Computed values

Formula; Symmetry; System; Functional; Result
tetragonal Hf₂TaWCr₈; P4̄m2, tetragonal; -; PBEsol; "density of states N(E) averaged over approximately EF ± 0.4 eV 0.908 states/eV per atom; polycrystalline shear modulus in the Voigt-Reuss-Hill approximation 86.40 GPa; E_Hill 231.7 GPa; elastic stiffness constant C11 360.2 GPa; elastic stiffness constant C12 176.3 GPa; elastic stiffness constant C13 190.1 GPa"
monoclinic RhCoRu₂Ni₂; Cm, monoclinic; at 8 GPa; MS-PBEl; "density of states N(E) averaged over approximately EF ± 0.4 eV 1.170 states/eV per atom; spin polarization around the Fermi energy -3.19 %; maximum spin magnetic moment on a single atom 1.675 μ_B"
Nb6MoCu5; Immm; -; TPSS; density of states N(E) averaged over approximately EF ± 0.4 eV 0.779 states/eV per atom
monoclinic W₄Ge₃Si₅; Cm, monoclinic; +3.6% biaxial strain in the (010) plane, other dimensions held; LDA; density of states N(E) averaged over approximately EF ± 0.4 eV 0.230 states/eV per atom